DFT results

Task: estimate the PBEsol result for tetragonal (P42/nmc) Hf0.5Zr0.5O2 with La on 12.5% of the cation sites, Ge on 6.25% of the cation sites and compensating vacancies on 3.12% of the O sites (stress-free, one quasi-random Hf13Zr13La4Ge2O62 cell) (remark: the same calculation in r2SCAN+rVV10 missed its lab check; the tetragonal cell is distorted, and is tetragonal only on average; linear only in small fields).
Answer: mean static permittivity (at fixed strain) 37.5, lowest principal static permittivity (at fixed strain) 26.1, middle principal static permittivity (at fixed strain) 34.6 and highest principal static permittivity (at fixed strain) 51.8